Calculated properties

compound	space group	theory	colour CIELAB (L*)	colour CIELAB (a*)	colour CIELAB (b*)	colour CIELAB (C*)
tetragonal Zr5Al11	P4mm, tetragonal	DFT-r2SCAN	79	1	2	2
orthorhombic Sc3Ni2Ge3	Cmcm, orthorhombic	DFT-r2SCAN	74	0.00	3	3